Computed values

## clean TiN(100) vs. a-SiO2 with 4.1 OH/nm², initial uptake of tricarbonyl(cycloheptatriene)molybdenum after the inhibitor butanal (100 Pa; a full layer wherever it stays), precursor at 10 Pa
transition-state theory on r2SCAN+rVV10 (no better than guessing on published processes) results
remark: this method missed its lab check on sticking probabilities; first steps on ideal surfaces, not a film's selectivity; one patch of a glass that a learned potential made; the slab has a lower form; this approach missed its lab check on selectivity; uptake on SiO2 may be too low; uptake on TiN(100) may be too low
log10 of the uptake rate on TiN(100) over that on SiO2 (150 °C): -29.5